Computed values

| Crystal | Symmetry | Case | Method | Remark | Result |
|---|---|---|---|---|---|
| Al2Ca | No. 227 | aluminum vacancy (V(Al)) | PBEsol + dilute-defect thermodynamics with r2SCAN vibrations | the same calculation in r2SCAN missed its lab check on diffusion in compounds | log10 of the equilibrium concentration per lattice site at 400 °C (stoichiometric crystal) -8.8; log10 of the equilibrium concentration per lattice site at 400 °C (0.2 at.% excess Al) -10.9; log10 of the equilibrium concentration per lattice site at 400 °C (0.2 at.% excess Ca) -6.4 |
| a-Ga2O3 | - | O atom (neighbours Ga at 1.78 Å (which has 4 O), Ga at 1.78 Å (3 O); 3.3 Å from the defect) at an O vacancy (charge +1; the missing O was bonded to 4 Ga; nearest metals Ga at 1.7 Å, Ga at 2.1 Å, Ga at 2.2 Å, Ga at 2.3 Å and Ga at 3.3 Å) | HSE06 on r2SCAN geometries | a learned potential made the glass; this form is never the stable one in HSE06 | net s spin on the atom (in its PAW sphere) 0.003 electrons; net p spin on the atom (in its PAW sphere) 0.051 electrons |
| short-circuited MoN(0001)/AlN(0001)/MoN(0001) capacitor with a wurtzite film and Mo-terminated electrodes | - | monodomain ferroelectric 8 cation layers thick, NiAs-type MoN constrained to its in-plane lattice, abrupt interfaces | r2SCAN+rVV10 | not checked against measurements | lower principal strain of the electrode to fit the film (positive if tensile) -4.1 %; higher principal strain of the electrode to fit the film (positive if tensile) -4.1 % |
| an adatom of Ni on free-standing monolayer PdSe2 (pentagonal) | - | - | rev-vdW-DF2 | its spin or shape changed in this method; such values missed their lab check | transition level above valence band (0/-1) 0.98 eV; transition level below conduction band (0/-1) 0.41 eV; transition level relative to the vacuum level (0/-1) -4.62 eV |
| reaction Al(CH3CH(CH2)CH3)2* → Al(CH3CH(CH2)CH3)* + CH3CH(CH2)CH3* on Al-terminated θ-CuAl2(001) | - | - | optB88-vdW//rev-vdW-DF2 | this method puts whole depositions too far uphill | reaction energy (each species adsorbed separately) -0.02 eV |
| LuNi2Si2 | No. 139 | (100) single crystal, in-plane transport perpendicular to [010], fully diffuse surface scattering (p = 0) | r2SCAN + a Boltzmann size-effect model | not checked against measurements; its bulk resistivity comes from a calculation that missed its lab check | thin-film resistivity at 295 K (5 nm thick) 17.2 μΩ cm; thin-film resistivity at 295 K (10 nm thick) 14.3 μΩ cm; thin-film resistivity at 295 K (20 nm thick) 12.8 μΩ cm |
| gaseous Si(OH)2(OMe)2 | - | name: dihydroxydimethoxysilane | ωB97M-V without VV10//ωB97X-D3(BJ) | not checked against measurements | mean static electronic polarizability 9.51 Å³ |
| gallium(III) nitride (GaN) | - | antimony incorporated on the gallium sublattice (Sb(Ga)), charge state +2, free-carrier scattering neglected, directionally averaged | PBEsol (partly with r2SCAN force constants) + T-matrix and Boltzmann transport | the same calculation in r2SCAN missed its lab check on dopants that give free carriers; the defect's scattering is probably a little low | lattice thermal conductivity at 300 K (1e17 defects/cm³) 224 W/(m K); lattice thermal conductivity at 300 K (1e18 defects/cm³) 223 W/(m K); lattice thermal conductivity at 300 K (1e19 defects/cm³) 208 W/(m K); lattice thermal conductivity at 300 K (1e20 defects/cm³) 142 W/(m K); lattice thermal conductivity at 300 K (1e21 defects/cm³) 59.6 W/(m K) |
| amorphous In-Ga mixed oxide with a molar In-to-Ga ratio of 3:1 | - | O atom (bonded to 2 In and 1 Ga at 1.83 to 2.31 Å), no defects, quench #1 | LAK on r2SCAN geometries | such values missed their lab check; a learned potential made the glass | quadrupole coupling C_Q of ¹⁷O 4.41 MHz |
| ion-pair production in the gas phase (e + Ni(CO)3(N2) → N2⁺ + Ni(CO)3⁻ + e) | - | - | ωB97M-V//ωB97X-D3(BJ) | not checked against measurements | thermochemical threshold energy at 0 K 15.25 eV |
| K | Fm-3m | - | RPBE | - | lattice constant a 6.860 Å |
| a-In–Ga–Zn–O with cation ratio In:Ga:Zn = 2:1:1 | - | In atom (bonded to 5 O at 2.00 to 2.32 Å), no defects, quench #5 | r2SCAN with semicore states | such values missed their lab check, which had only other elements; a learned potential made the glass | quadrupole coupling C_Q of ¹¹⁵In -305 MHz |